| Formula | Method | Remark | Result |
|---|---|---|---|
| N2 as a molecular interstitial in an amorphous oxide with cation composition In:Ga = 1:1 | HSE06 (relaxed in HSE06) | a learned potential made the glass; not checked against measurements; a lower hop is often missed; one hop doesn't show how mobile it is | N2 migration barrier standard deviation (lowest single hop per site, over sites next to voids, defect charge 0) 1.03 eV |
| O2 as a molecular interstitial in an amorphous oxide with cation composition Ga:Zn = 2:1 | r²SCAN | a learned potential made the glass; not checked against measurements; it may sooner change its charge at most sites; a lower hop is often missed; one hop doesn't show how mobile it is | O2 migration barrier standard deviation (lowest single hop per site, over sites next to voids, defect charge 0) 0.95 eV |
| intact N2 molecule in the interstitial space of amorphous In–Ga–Zn oxide (In/Ga/Zn = 1/4/1) | HSE | a learned potential made the glass; not checked against measurements; a lower hop is often missed; one hop doesn't show how mobile it is; the sites that gave a value needn't be typical | N2 migration barrier standard deviation (lowest single hop per site, over sites next to voids, defect charge 0) 0.79 eV |